First-principles data

| compound | space group | system | theory | remark | result |
|---|---|---|---|---|---|
| ordered ZnGa₁.₅Al₀.₅O₄ | R3̄m | -0.75% biaxial strain parallel to (0001) | DFT (PBEsol) | - | reciprocal of the direction-averaged inverse hole effective mass 1.944 m₀; elastic strain energy 1.581 meV per atom; average in-plane stress (tensile positive) -3.029 GPa |
| HfNb2TiC4 | C2/m | -1% biaxial strain in the (100) plane | DFT (PBEsol) | - | V/N 10.9 Å^3/atom |
| InBN₂ | P3m1 | - | SCAN | - | V/N 10.4 Å^3/atom |
| Mg₃Cd₃SeTe₅ | P3m1 | (101̄0) in-plane biaxial strain of +3.6%, no out-of-plane cell relaxation | PBE0@PBE | - | calculated band gap 1.85 eV |
| CdInGaO₄ | Imma | -2.25% biaxial strain parallel to (100) | SevenNet-0 (machine-learned potential) | - | elastic strain energy 9.662 meV per atom; average in-plane stress (tensile positive) -5.208 GPa |
| Fe₂IrPd | P4/mmm | +1.6% biaxial strain parallel to (001) | revPBE | doubtful: the average over energy may be far from the value at the Fermi level itself, and can even change the other way | electronic DOS in a window of about ±0.4 eV centered on the Fermi energy 0.759 states/eV per atom |
| Bi₂TiAlO₆ | R3 | - | SevenNet-l3i5 (machine-learned potential) | - | V/N 11.9 Å^3/atom |
| wurtzite zinc(II) sulfide | P6₃mc | [0001] axis strained uniaxially by -0.5% | PET-OMAD-S (machine-learned potential) | - | elastic strain energy 0.195 meV per atom; uniaxial stress (tension positive) -0.639 GPa |
| S (sulphur) | P3₂21 | - | revPBE+D3 | - | reciprocal of the direction-averaged inverse hole effective mass 0.812 m₀ |
| Ga₃Al₄P₇ | R3m | R3m configuration, 14% heteroatomic pairs | revPBE+D3(BJ) | doubtful: it includes the strain energy of another functional's geometry | formation energy -0.49 eV per atom |
| LiAlTaP₃ | Ama2 | +1.5% shear, axes [001] and [010] | DFT (PBEsol) | - | electronic DOS in a window of about ±0.4 eV centered on the Fermi energy 0.294 states/eV per atom; elastic strain energy 0.172 meV per atom; τ 0.204 GPa |
| In₂GaSbAs₂ | P3m1 | - | DFT (PBEsol) | without LO-TO splitting | highest optical phonon frequency at Γ 247 cm^-1 |
| Sn₂C₃Si₃ | P3m1 | - | MACE-MPA-0 (machine-learned potential) | - | B0 61 GPa |
| Mo₂HfCN₂ | I4/mmm | - | DFT (PBE) | - | electronic DOS in a window of about ±0.2 eV centered on the Fermi energy 0.579 states/eV per atom |
| MnFe2 | C2/m | -2.25% uniaxial strain along [100], other dimensions held | DFT (PBEsol) | doubtful | electronic DOS in a window of about ±0.4 eV centered on the Fermi energy 1.186 states/eV per atom; max. atomic spin moment ms 1.276 Bohr magnetons; elastic strain energy 7.905 meV per atom; uniaxial stress (tension positive) -10.89 GPa |
| Zr4NbN5 | R-3m | - | DFT (PBEsol) | - | electronic DOS in a window of about ±0.2 eV centered on the Fermi energy 0.362 states/eV per atom |